According to r2SCAN, Ca23HgSb8(BO3)8 (P3) has an effective electron mass mn* in the direction of lowest mass of 0.21 m₀, an interband spacing to the next-higher band at the electron band edge of 1.44 eV, a minimum energy separation to the next conduction band for states near the CBM of 1.37 eV, an energy separation between the CBM and the opposite-spin conduction band edge of 0.00 eV, a hole effective mass in the lightest direction of 1.50 m₀ and a hole effective mass in the heaviest direction of 17.51 m₀.

According to r2SCAN, ZnAl₂As₂Te (Cmc2₁, No. 36) has an effective electron mass mn* in the direction of lowest mass of 0.17 m₀, an electron effective mass in the heaviest direction of 0.53 m₀, an interband spacing to the next-higher band at the electron band edge of 0.23 eV, a minimum energy separation to the next conduction band for states near the CBM of 0.22 eV, an energy separation between the CBM and the opposite-spin conduction band edge of 0.00 eV and a hole effective mass in the lightest direction of 0.38 m₀.